Compound	Symmetry	Case	observed	Method	Remark	Result
Sr2RhFeSi2	P-4m2, no. 115	-	-	DFT (r2SCAN)	-	density 4.432 g/cm3; ⟨d_NN⟩ 2.629 Å; unit-cell edge length a 4.084 Å; length of lattice vector c 8.766 Å; average distance from the Fe site to its 4 nearest neighbors 2.318 Å
ordered K0.5Na0.5CuS	Pmma, no. 51	Cm ordering, 57% unlike pairs	-	DFT (r2SCAN)	-	density 3.541 g/cm3; ⟨d_NN⟩ 2.552 Å; unit-cell edge length a 8.859 Å; b 3.935 Å; length of lattice vector c 6.815 Å
Bi2SnO5	Cmc21, no. 36	-	-	DFT (r2SCAN)	-	density 8.061 g/cm3; ⟨d_NN⟩ 2.056 Å; unit-cell edge length a 16.61 Å; b 5.577 Å; length of lattice vector c 5.484 Å; average distance from the Sn site to its 4 nearest neighbors 1.965 Å
F	R-3m, no. 166	at 8 gigapascals	F2 (solid) at ambient pressure: density = 1.9 g/cm³	HSE06+D3	-	density 2.928 g/cm3
YAgCuPb	F-43m, no. 216	-	-	DFT (PBEsol)	-	density 9.643 g/cm3; ⟨d_NN⟩ 2.968 Å; unit-cell edge length a 6.854 Å; average distance from the Pb site to its 8 nearest neighbors 2.968 Å
In3GaN3Sb	Amm2, no. 38	-	-	DFT (r2SCAN)	-	density 6.448 g/cm3; ⟨d_NN⟩ 2.155 Å; unit-cell edge length a 3.673 Å; b 7.515 Å; length of lattice vector c 10.78 Å; average distance from the N site to its 4 nearest neighbors 2.211 Å
SrP	Fm-3m, no. 225	-	-	DFT (r2SCAN)	-	density 3.296 g/cm3; ⟨d_NN⟩ 3.103 Å; unit-cell edge length a 6.206 Å; d_min(Sr–any atom) 3.103 Å
GaBrF	P-1, no. 2	-	-	rev-vdW-DF2	-	density 4.305 g/cm3; ⟨d_NN⟩ 2.100 Å; unit-cell edge length a 3.707 Å; b 4.901 Å; length of lattice vector c 7.765 Å; first-shell ⟨d⟩ at the Ga site 1.889 Å
KZnN3O6	R3, no. 146	-	-	DFT (PBEsol)	-	density 3.036 g/cm3; ⟨d_NN⟩ 1.485 Å; unit-cell edge length a 7.331 Å; length of lattice vector c 8.549 Å; average distance from the Zn site to its 9 nearest neighbors 2.397 Å
Ba4NiBiO8	Cmmm, no. 65	-	-	DFT (r2SCAN)	-	density 6.997 g/cm3; ⟨d_NN⟩ 2.205 Å; unit-cell edge length a 5.818 Å; b 13.29 Å; length of lattice vector c 5.801 Å; average distance from the Bi site to its 6 nearest neighbors 2.144 Å
TlYbO2	R-3m	-	-	hybrid DFT (HSE06)	-	density 10.56 g/cm3; ⟨d_NN⟩ 2.406 Å; unit-cell edge length a 3.391 Å; length of lattice vector c 19.40 Å; average distance from the Tl site to its 6 nearest neighbors 2.902 Å
ordered Ba0.5Sr0.5RuO3	P3m1, no. 156	-	-	DFT (r2SCAN)	-	density 6.130 g/cm3; ⟨d_NN⟩ 2.125 Å; unit-cell edge length a 5.671 Å; length of lattice vector c 5.087 Å; average distance from the Sr site to its 3 nearest neighbors 2.590 Å
RbAuC2	P42/mmc, no. 131	-	-	hybrid DFT (HSE06)	-	density 4.530 g/cm3; ⟨d_NN⟩ 1.958 Å; unit-cell edge length a 5.181 Å; length of lattice vector c 8.369 Å
Ag3BiSe4	Amm2, no. 38	-	-	DFT (r2SCAN)	-	density 6.735 g/cm3; ⟨d_NN⟩ 2.638 Å
CS2	Pbcn, no. 60	at 2 gigapascals	CS2 (Cmce) at ambient pressure: density = 1.554 g/cm³	HSE06+D3	-	density 1.817 g/cm3; ⟨d_NN⟩ 1.539 Å; d_min(C–any atom) 1.539 Å
FeAu3F7	Cmmm, no. 65	-	-	DFT (r2SCAN)	-	density 7.244 g/cm3; ⟨d_NN⟩ 1.992 Å; unit-cell edge length a 6.398 Å; b 14.51 Å; length of lattice vector c 3.850 Å; first-shell ⟨d⟩ at the Au site 2.666 Å
Zn3Hg3S5Se	P1	-	-	DFT (r2SCAN)	-	density 6.213 g/cm3; ⟨d_NN⟩ 2.399 Å; unit-cell edge length a 6.959 Å; b 6.982 Å; length of lattice vector c 7.680 Å; average distance from the Hg site to its 4 nearest neighbors 2.580 Å
TbMn4Au	F-43m, no. 216	-	-	DFT (PBEsol)	not the ground state	density 11.32 g/cm3; ⟨d_NN⟩ 2.598 Å; unit-cell edge length a 6.965 Å; average distance from the Mn site to its 6 nearest neighbors 2.462 Å
Cs2CeI6	Fm-3m, no. 225	-	-	DFT (PBEsol)	-	density 4.788 g/cm3; ⟨d_NN⟩ 3.247 Å; unit-cell edge length a 11.74 Å; average distance from the Ce site to its 6 nearest neighbors 2.988 Å
Ca3Al2In4	C2/m	-	-	DFT (PBEsol)	-	density 4.768 g/cm3; ⟨d_NN⟩ 2.898 Å; unit-cell edge length a 11.15 Å; b 4.805 Å; length of lattice vector c 9.111 Å; conventional-cell β 115.3 °
Ni5Pt3	I-4m2, no. 119	-	-	DFT (r2SCAN)	-	density 14.54 g/cm3; ⟨d_NN⟩ 2.567 Å; unit-cell edge length a 3.671 Å; length of lattice vector c 14.89 Å; average distance from the Ni site to its 12 nearest neighbors 2.601 Å
NbAlF3	Pm-3m, no. 221	-	-	DFT (r2SCAN)	-	density 3.801 g/cm3; ⟨d_NN⟩ 2.306 Å; unit-cell edge length a 4.259 Å; average distance from the Al site to its 12 nearest neighbors 3.012 Å
HfMnRhIr	P-42m, no. 111	-	-	DFT (PBEsol)	-	density 14.35 g/cm3; ⟨d_NN⟩ 2.690 Å; unit-cell edge length a 6.364 Å; length of lattice vector c 6.039 Å; average distance from the Ir site to its 14 nearest neighbors 2.889 Å
NiCu4Al5	P3m1, no. 156	-	-	DFT (r2SCAN)	-	density 5.630 g/cm3; ⟨d_NN⟩ 2.535 Å; unit-cell edge length a 2.727 Å; length of lattice vector c 20.51 Å; average distance from the Cu site to its 12 nearest neighbors 2.637 Å